Compound & Symmetry & Functional & Remark & Enthalpy of formation [eV atom⁻¹] \\
\hline
PtCdH6 & R-3, #148 & PBE & - & 0.01 \\
NiTiSi2 & P4/mmm, #123 & rSCAN & doubtful: it includes the strain energy of another functional's geometry & -0.47 \\
NbIr & Pmma & r2SCAN & - & -0.58 \\
ZnGeTe2 & P4/mmm, #123 & PBE & - & -0.13 \\
ordered Sc2Se1.5Te1.5 & C2/m, #12 & PET-OMAD-S (machine-learned potential) & doubtful: it includes the strain energy of another functional's geometry & -1.41 \\
Mo3InTe3 & P63/m & PBE & doubtful: it includes the strain energy of another functional's geometry & -0.21 \\
GeHf2C2Sn & Imm2, #44 & WC & doubtful: it includes the strain energy of another functional's geometry & 0.10 \\
GaAlYN3 & P3m1, #156 & PET-OMAD-S (machine-learned potential) & - & -0.97 \\
Pb2Si2CGe3 & Pm, #6 & PBE & doubtful: it includes the strain energy of another functional's geometry & 0.42 \\
PtNiSi & F-43m & SevenNet-l3i5 (machine-learned potential) & - & -0.63 \\
ordered Hf0.5Zr0.5O2 & Pc, #7 & MACE-MPA-0 (machine-learned potential) & - & -3.61 \\
BaGaSnH & P3m1 & LDA & - & -0.61 \\
LuPb2SbO6 & P4/mmm & AM05 & doubtful: it includes the strain energy of another functional's geometry & -1.75 \\
TiBa2SiO6 & Fm-3m, #225 & r2SCAN+D3(BJ) & - & -3.19 \\
TiHfSr2O6 & Pmm2, #25 & PBEsol & doubtful & -3.29 \\
BaTiCO & P3m1 & SCAN & doubtful: it includes the strain energy of another functional's geometry & -1.36 \\